C$_{10}$H$_{18}$N$_2$O$_6$Zn$_2$ [P2$_1$/c, no. 14] by r2SCAN+rVV10 -> shear modulus of elasticity 13.0 GPa, tensile modulus 33.8 GPa, Poisson's coefficient ν 0.30, crystallographic density D$_x$ 2.17 g/cm^3, bulk modulus 27.4 GPa, universal elastic anisotropy index 0.77
HfCo$_6$P$_4$ [P-6m2, no. 187] by r²SCAN -> reflectance at a wavelength of 450 nm 48 %, reflectance at a wavelength of 550 nm 50 %, reflectance at a wavelength of 633 nm 50 %, reflectance at a wavelength of 650 nm 50 %